Q: What does r2SCAN+rVV10 give for a wurtzite Al0.67Sc0.33N(0001) capacitor with short-circuited Nb(110) electrodes (8 cation planes thick, ordered alloy with zigzag chains of the rarer cation, bcc Nb strained to fit the film, abrupt single-domain model, at the interface that the polarization points toward) (remark: not checked against measurements; the electrode is strained by up to 5.1%)?
A: The number of contacts from film N to electrode Nb, normalized by interface area is 3.6 per nm², the minimum distance between N in the film and Nb in the electrode is 2.71 angstrom, the average N–Nb contact length (N in the film, Nb in the electrode) is 2.75 angstrom, the number of contacts from film Al to electrode Nb, normalized by interface area is 20.5 per nm², the minimum distance between Al in the film and Nb in the electrode is 2.76 angstrom and the average Al–Nb contact length (Al in the film, Nb in the electrode) is 2.93 angstrom.